{"compound": "non-crystalline Al2O3 with 7.2 surface OH groups per square nanometer", "system": "reaction [C6H6N]* + GaCl3 → Cl* + [C6H6N]GaCl2 at a full inhibitor layer of aniline (bound by aniline + OH* → C6H6N* + H2O; 4.5 per nm²), 1.11 nm² cell, gas at 10 Pa", "method": "transition-state theory on optB88-vdW//r²SCAN+rVV10", "remark": "not checked against measurements; an unconfirmed saddle; one patch of a glass that a learned potential made; the slab has a lower form; with estimated vibrations", "log10 of the site-normalized net reaction rate in s⁻¹ at 150 °C, with competing channels neglected": -15.7, "log10 of the site-normalized net reaction rate in s⁻¹ at 250 °C, with competing channels neglected": -13.1, "log10 of the site-normalized net reaction rate in s⁻¹ at 350 °C, with competing channels neglected": -11.3}
{"compound": "clean (0001) surface of ruthenium", "system": "reaction Ru(EtCp)2 → C14H17Ru* + H* (by C-H scission; Ru(EtCp)2 = bis(ethylcyclopentadienyl)ruthenium) at a full inhibitor layer of p-toluidine (bound by toluidine → C7H8N* + ½ H2; 1.9 per nm²), 1.57 nm² cell, gas at 10 Pa", "method": "transition-state theory on rev-vdW-DF2//r²SCAN+rVV10", "remark": "not checked against measurements; assumes that the H is carried off; with estimated vibrations", "log10 of the site-normalized net reaction rate in s⁻¹ at 150 °C, with competing channels neglected": -10.9, "log10 of the site-normalized net reaction rate in s⁻¹ at 250 °C, with competing channels neglected": -9.2, "log10 of the site-normalized net reaction rate in s⁻¹ at 350 °C, with competing channels neglected": -7.9}
{"compound": "hydroxylated wurtzite ZnO(0001), with 5.6 bridging OH per nm²", "system": "reaction O-H* + HfCp(NMe2)3 → O-Hf(C5H5)(NMe2)2* + HNMe2 (HfCp(NMe2)3 = (cyclopentadienyl)tris(dimethylamido)hafnium), 1.08 nm² cell, gas at 10 Pa", "method": "transition-state theory on rev-vdW-DF2//r²SCAN+rVV10", "remark": "this method missed its lab check on sticking probabilities; a lower path may exist; a lower, reacted state exists; includes a rearrangement of the surface; other bonds change too; the adsorbed molecule has a nearly broken bond; the polar slab has an unscreened field", "log10 of the site-normalized net reaction rate in s⁻¹ at 150 °C, with competing channels neglected": 4.1, "log10 of the site-normalized net reaction rate in s⁻¹ at 250 °C, with competing channels neglected": 4.1, "log10 of the site-normalized net reaction rate in s⁻¹ at 350 °C, with competing channels neglected": 4.0, "log10 of the site-normalized net reaction rate in s⁻¹ at 450 °C, with competing channels neglected": 4.0}
{"compound": "amorphous MoO3 with 4.1 OH/nm² (model of the native oxide on Mo)", "system": "reaction Ru(tmm)(CO)3 → Ru(tmm)(CO)2* + CO (Ru(tmm)(CO)3 = tricarbonyl(trimethylenemethane)ruthenium) at a full inhibitor layer of 3-hexyne (bound by hexyne + H* → C6H11*; 2.7 per nm²), 1.46 nm² cell, gas at 10 Pa", "method": "transition-state theory on HSE06-D3(BJ)//r²SCAN+rVV10", "remark": "not checked against measurements; an unconfirmed saddle; one patch of a glass that a learned potential made; with estimated vibrations", "log10 of the site-normalized net reaction rate in s⁻¹ at 350 °C, with competing channels neglected": -12.8}
{"compound": "tungsten (110) surface with an ordered (2×1) oxygen adlayer in three-fold hollows at half-monolayer coverage", "system": "reaction Hf(NMe2)4 → C8H23HfN4* + H* (by C-H scission, on the surface's metal atoms; Hf(NMe2)4 = tetrakis(dimethylamido)hafnium) at a full inhibitor layer of butanethiol (bound by BuSH → C4H9S* + ½ H2; 5.3 per nm²), 1.70 nm² cell, gas at 10 Pa", "method": "transition-state theory on optB88-vdW//r²SCAN+rVV10", "remark": "not checked against measurements; from a constrained structure, not a true saddle; the final products' energy is unknown; with estimated vibrations", "log10 of the site-normalized net reaction rate in s⁻¹ at 150 °C, with competing channels neglected": -45.4, "log10 of the site-normalized net reaction rate in s⁻¹ at 250 °C, with competing channels neglected": -38.1, "log10 of the site-normalized net reaction rate in s⁻¹ at 350 °C, with competing channels neglected": -33.1}
{"compound": "clean (111) surface of copper", "system": "reaction Al(iBu)3 → C12H26Al* + H* (by C-H scission; Al(iBu)3 = triisobutylaluminium) at a full inhibitor layer of aniline (bound by aniline → C6H6N* + ½ H2; 5.4 per nm²), 1.48 nm² cell, gas at 10 Pa", "method": "transition-state theory on rev-vdW-DF2//r²SCAN+rVV10", "remark": "not checked against measurements; a surface atom is drawn up, over an unknown barrier; an unconfirmed saddle; assumes that the H is carried off; other bonds change too; with estimated vibrations", "log10 of the site-normalized net reaction rate in s⁻¹ at 150 °C, with competing channels neglected": -17.9, "log10 of the site-normalized net reaction rate in s⁻¹ at 250 °C, with competing channels neglected": -14.9, "log10 of the site-normalized net reaction rate in s⁻¹ at 350 °C, with competing channels neglected": -12.9}
{"compound": "bare TaN(100), cubic phase, distorted", "system": "reaction Mo(PhEt)2 → C16H19Mo* + H* (by C-H scission, on the surface's metal atoms; Mo(PhEt)2 = bis(ethylbenzene)molybdenum), 1.54 nm² cell, gas at 10 Pa", "method": "transition-state theory on r²SCAN+rVV10", "remark": "this method missed its lab check on sticking probabilities; a higher saddle may lie on the way; a structure isn't fully relaxed; the adsorbed molecule has a nearly broken bond; the ideal slab's distortion is peculiar to this cell", "log10 of the site-normalized net reaction rate in s⁻¹ at 150 °C, with competing channels neglected": 4.2, "log10 of the site-normalized net reaction rate in s⁻¹ at 250 °C, with competing channels neglected": 4.1, "log10 of the site-normalized net reaction rate in s⁻¹ at 350 °C, with competing channels neglected": 4.1, "log10 of the site-normalized net reaction rate in s⁻¹ at 450 °C, with competing channels neglected": 4.0}
{"compound": "bare TiN(100) surface", "system": "reaction Mo(CO)6 → Mo(CO)5* + CO* at a full inhibitor layer of 1,2,4-triazole (bound by triazole → C2H2N3* + ½ H2; 5.6 per nm²), 1.78 nm² cell, gas at 10 Pa", "method": "transition-state theory on r²SCAN+rVV10", "remark": "not checked against measurements; from a constrained structure, not a true saddle; its electronic state is in doubt; the final products' energy is unknown; with estimated vibrations", "log10 of the site-normalized net reaction rate in s⁻¹ at 150 °C, with competing channels neglected": -47.0, "log10 of the site-normalized net reaction rate in s⁻¹ at 250 °C, with competing channels neglected": -38.4, "log10 of the site-normalized net reaction rate in s⁻¹ at 350 °C, with competing channels neglected": -32.5}
{"compound": "HfO2 (amorphous, 6.7 surface F per nm²)", "system": "reaction C4H9S* → C4H8 + S* + H* at a full inhibitor layer of butanethiol (bound by BuSH + F* → C4H9S* + HF; 4.2 per nm²), 1.19 nm² cell", "method": "transition-state theory on rev-vdW-DF2//r²SCAN+rVV10", "remark": "r2SCAN+rVV10 missed its lab check on layers' densities and losses; one patch of a glass that a learned potential made; the loss may only thin the layer; the slab has a lower form", "log10 of the site-normalized net reaction rate in s⁻¹ at 150 °C, with competing channels neglected": -11.2, "log10 of the site-normalized net reaction rate in s⁻¹ at 250 °C, with competing channels neglected": -6.5, "log10 of the site-normalized net reaction rate in s⁻¹ at 350 °C, with competing channels neglected": -3.4, "log10 of the site-normalized net reaction rate in s⁻¹ at 450 °C, with competing channels neglected": -1.1}
{"compound": "amorphous Ta2O5 with 4.7 OH per nm²", "system": "reaction O-H* + Ru(cymene)(chd) → O-Ru(chd)(cymene·H)* (Ru(cymene)(chd) = (1,3-cyclohexadiene)(p-cymene)ruthenium), 1.27 nm² cell, gas at 10 Pa", "method": "transition-state theory on ωB97M-V//r²SCAN+rVV10", "remark": "r2SCAN+rVV10 missed its lab check on sticking probabilities; a lower path may exist; one patch of a glass that a learned potential made; the product can fall back, so it assumes a further step that takes 1 s; the slab has a lower form; with estimated vibrations", "log10 of the site-normalized net reaction rate in s⁻¹ at 150 °C, with competing channels neglected": -16.8, "log10 of the site-normalized net reaction rate in s⁻¹ at 250 °C, with competing channels neglected": -14.5, "log10 of the site-normalized net reaction rate in s⁻¹ at 350 °C, with competing channels neglected": -14.8, "log10 of the site-normalized net reaction rate in s⁻¹ at 450 °C, with competing channels neglected": -15.1}
{"compound": "β-Si3N4(0001) with 6.0 OH and 6.0 NH per nm², carrying the product of O-H* + Ru(cymene)(chd) → O-Ru(cymene)(chd·H)*", "system": "reaction Ru(cymene)(chd·H)* + H2 → RuH(cymene)* + chd·H2, 1.50 nm² cell, gas at 10 Pa", "method": "transition-state theory on r²SCAN+rVV10", "remark": "not checked against measurements; a lower path may exist; the saddle may be that of another motion; the slab has a lower form", "log10 of the site-normalized net reaction rate in s⁻¹ at 150 °C, with competing channels neglected": -2.5, "log10 of the site-normalized net reaction rate in s⁻¹ at 250 °C, with competing channels neglected": -1.0, "log10 of the site-normalized net reaction rate in s⁻¹ at 350 °C, with competing channels neglected": 0.0, "log10 of the site-normalized net reaction rate in s⁻¹ at 450 °C, with competing channels neglected": 0.7}
{"compound": "bare Co(0001)", "system": "reaction Ru(acac)2(CO)2 → Ru(acac)(CO)2* + acac* (Ru(acac)2(CO)2 = bis(acetylacetonato)dicarbonylruthenium), 1.47 nm² cell, gas at 10 Pa", "method": "transition-state theory on optB88-vdW//r²SCAN+rVV10", "remark": "r2SCAN+rVV10 missed its lab check on sticking probabilities; a higher saddle may lie on the way; crowded by its periodic images; the adsorbed molecule has a nearly broken bond", "log10 of the site-normalized net reaction rate in s⁻¹ at 150 °C, with competing channels neglected": 3.9, "log10 of the site-normalized net reaction rate in s⁻¹ at 250 °C, with competing channels neglected": 4.1, "log10 of the site-normalized net reaction rate in s⁻¹ at 350 °C, with competing channels neglected": 3.6, "log10 of the site-normalized net reaction rate in s⁻¹ at 450 °C, with competing channels neglected": 1.2}
{"compound": "amorphous SiO2 with 4.1 OH per nm²", "system": "reaction O-H* + Mo(MeCp)(CO)2(NO) → O-Mo(CO)2(NO)* + MeCpH (Mo(MeCp)(CO)2(NO) = dicarbonyl(methylcyclopentadienyl)(nitrosyl)molybdenum) at a full inhibitor layer of acetic acid (bound by AcOH + OH* → C2H3O2* + H2O; 3.4 per nm²), less one molecule per cell,, 1.45 nm² cell, gas at 10 Pa", "method": "transition-state theory on r²SCAN+rVV10", "remark": "not checked against measurements; a higher saddle may lie on the way; an unconfirmed saddle; one patch of a glass that a learned potential made; the slab has a lower form; with estimated vibrations", "log10 of the site-normalized net reaction rate in s⁻¹ at 150 °C, with competing channels neglected": -12.5, "log10 of the site-normalized net reaction rate in s⁻¹ at 250 °C, with competing channels neglected": -10.4, "log10 of the site-normalized net reaction rate in s⁻¹ at 350 °C, with competing channels neglected": -9.0}
{"compound": "bare Ge(100), with buckled dimers (p(2×2))", "system": "reaction SiCl4 → SiCl3* + Cl*, 1.28 nm² cell, gas at 10 Pa", "method": "transition-state theory on HSE06-D3(BJ)//r²SCAN+rVV10", "remark": "r2SCAN+rVV10 missed its lab check on sticking probabilities; a lower path may exist", "log10 of the site-normalized net reaction rate in s⁻¹ at 150 °C, with competing channels neglected": 1.2, "log10 of the site-normalized net reaction rate in s⁻¹ at 250 °C, with competing channels neglected": 1.1, "log10 of the site-normalized net reaction rate in s⁻¹ at 350 °C, with competing channels neglected": 1.0, "log10 of the site-normalized net reaction rate in s⁻¹ at 450 °C, with competing channels neglected": 0.8}
{"compound": "bare NiAl(110) surface", "system": "reaction MoOCl4 → MoCl4* + O*, 0.92 nm² cell, gas at 10 Pa", "method": "transition-state theory on r²SCAN+rVV10", "remark": "this method missed its lab check on sticking probabilities; a higher saddle may lie on the way; the product can fall back, so it assumes a further step that takes 1 s", "log10 of the site-normalized net reaction rate in s⁻¹ at 150 °C, with competing channels neglected": 4.0, "log10 of the site-normalized net reaction rate in s⁻¹ at 250 °C, with competing channels neglected": 3.4, "log10 of the site-normalized net reaction rate in s⁻¹ at 350 °C, with competing channels neglected": 2.8, "log10 of the site-normalized net reaction rate in s⁻¹ at 450 °C, with competing channels neglected": 2.3}
{"compound": "hydroxylated rutile SnO2(110), with 4.7 terminal OH and 4.7 bridging OH per nm²", "system": "reaction O-[C3H9Si]* + HfCl4 → O-HfCl3* + [C3H9Si]Cl at a full inhibitor layer of (dimethylamino)trimethylsilane (bound by SiMe3(NMe2) + H* → SiC3H9* + C2H7N; 2.3 per nm²), 1.29 nm² cell, gas at 10 Pa", "method": "transition-state theory on rev-vdW-DF2//r²SCAN+rVV10", "remark": "not checked against measurements; from a constrained structure, not a true saddle; sensitive to the slab's thickness; the top may be a constrained point on the way into the layer; with estimated vibrations", "log10 of the site-normalized net reaction rate in s⁻¹ at 150 °C, with competing channels neglected": -16.2, "log10 of the site-normalized net reaction rate in s⁻¹ at 250 °C, with competing channels neglected": -13.3, "log10 of the site-normalized net reaction rate in s⁻¹ at 350 °C, with competing channels neglected": -11.3}
{"compound": "a-TiO2 (4.1 OH/nm²) bearing O-MoH(C5H5)2* formed by O-H* + Cp2MoH2 → O-MoH(C5H5)2* + H2", "system": "reaction MoH(C5H5)2* + H2 → MoH2(C5H5)2* + H* (with that H on an atom that held the fragment, and then MoC10H12 leaves to the gas), 1.46 nm² cell, gas at 10 Pa", "method": "transition-state theory on optB88-vdW//r²SCAN+rVV10", "remark": "not checked against measurements; an approximate top, which may be no true saddle; an upper limit; one patch of a glass that a learned potential made; with estimated vibrations", "log10 of the site-normalized net reaction rate in s⁻¹ at 150 °C, with competing channels neglected": -4.2, "log10 of the site-normalized net reaction rate in s⁻¹ at 250 °C, with competing channels neglected": -2.7, "log10 of the site-normalized net reaction rate in s⁻¹ at 350 °C, with competing channels neglected": -1.6, "log10 of the site-normalized net reaction rate in s⁻¹ at 450 °C, with competing channels neglected": -0.8}
{"compound": "bare Mo(110)", "system": "reaction AlCl3 → AlCl* + Cl* + Cl* at a full inhibitor layer of (dimethylamino)trimethylsilane (bound by SiMe3(NMe2) → SiC5H14N* + ½ H2; 2.0 per nm²), less one molecule per cell,, 1.54 nm² cell, gas at 10 Pa", "method": "transition-state theory on rev-vdW-DF2//r²SCAN+rVV10", "remark": "not checked against measurements; an upper limit; with estimated vibrations", "log10 of the site-normalized net reaction rate in s⁻¹ at 150 °C, with competing channels neglected": 4.3, "log10 of the site-normalized net reaction rate in s⁻¹ at 250 °C, with competing channels neglected": 4.3, "log10 of the site-normalized net reaction rate in s⁻¹ at 350 °C, with competing channels neglected": 4.3}
{"compound": "clean C54-TiSi2(001)", "system": "reaction C5H7O2* + H2O → Hacac + OH* at a full inhibitor layer of acetylacetone (enol) (bound by Hacac → C5H7O2* + H*; 2.6 per nm²), 1.57 nm² cell, gas at 10 Pa", "method": "transition-state theory on r²SCAN+rVV10", "remark": "this method missed its lab check on layers' densities and losses; a structure isn't fully relaxed; includes a rearrangement of the surface; the slab has a lower form", "log10 of the site-normalized net reaction rate in s⁻¹ at 150 °C, with competing channels neglected": -8.6, "log10 of the site-normalized net reaction rate in s⁻¹ at 250 °C, with competing channels neglected": -5.6, "log10 of the site-normalized net reaction rate in s⁻¹ at 350 °C, with competing channels neglected": -3.7, "log10 of the site-normalized net reaction rate in s⁻¹ at 450 °C, with competing channels neglected": -2.3}
{"compound": "clean (111) surface of platinum", "system": "reaction Ru(tmm)(CO)3 → C7H5O3Ru* + H* (by C-H scission; Ru(tmm)(CO)3 = tricarbonyl(trimethylenemethane)ruthenium) at a full inhibitor layer of butylphosphonic acid (bound by BuPO3H2 → PC4H10O3* + ½ H2; 4.8 per nm²), less one molecule per cell,, 1.67 nm² cell, gas at 10 Pa", "method": "transition-state theory on optB88-vdW//r²SCAN+rVV10", "remark": "not checked against measurements; an unconfirmed saddle; the reference layer relaxed to a lower form; with estimated vibrations", "log10 of the site-normalized net reaction rate in s⁻¹ at 150 °C, with competing channels neglected": -14.8, "log10 of the site-normalized net reaction rate in s⁻¹ at 250 °C, with competing channels neglected": -12.4, "log10 of the site-normalized net reaction rate in s⁻¹ at 350 °C, with competing channels neglected": -10.7}
{"compound": "w-CoO(0001) with a bridging OH density of 5.7 × 10¹⁴ cm⁻² (Co native oxide model)", "system": "reaction [C6H6N]* + Ru(tmm)(CO)3 → [C6H6N]Ru(tmm)(CO)2* + CO (Ru(tmm)(CO)3 = tricarbonyl(trimethylenemethane)ruthenium) at a full inhibitor layer of aniline (bound by aniline + OH* → C6H6N* + H2O; 3.6 per nm²), 1.40 nm² cell, gas at 10 Pa", "method": "transition-state theory on HSE06-D3(BJ)//r²SCAN+rVV10", "remark": "not checked against measurements; from a constrained structure, not a true saddle; the final products' energy is unknown; with estimated vibrations", "log10 of the site-normalized net reaction rate in s⁻¹ at 150 °C, with competing channels neglected": -43.3, "log10 of the site-normalized net reaction rate in s⁻¹ at 250 °C, with competing channels neglected": -35.2, "log10 of the site-normalized net reaction rate in s⁻¹ at 350 °C, with competing channels neglected": -29.6}
{"compound": "amorphous WO3 with 4.1 OH/nm² (model of the native oxide on W)", "system": "reaction O-H* + MoCl5 → O-MoCl4* + HCl at a full inhibitor layer of trimethoxy(propyl)silane (bound by Si(nPr)(OMe)3 + H* → SiC5H13O2* + CH4O; 2.0 per nm²), less one molecule per cell,, 1.46 nm² cell, gas at 10 Pa", "method": "transition-state theory on HSE06-D3(BJ)//r²SCAN+rVV10", "remark": "not checked against measurements; from a constrained structure, not a true saddle; its electronic state is in doubt; one patch of a glass that a learned potential made; with estimated vibrations", "log10 of the site-normalized net reaction rate in s⁻¹ at 250 °C, with competing channels neglected": -0.2, "log10 of the site-normalized net reaction rate in s⁻¹ at 400 °C, with competing channels neglected": -0.2, "log10 of the site-normalized net reaction rate in s⁻¹ at 550 °C, with competing channels neglected": -0.2}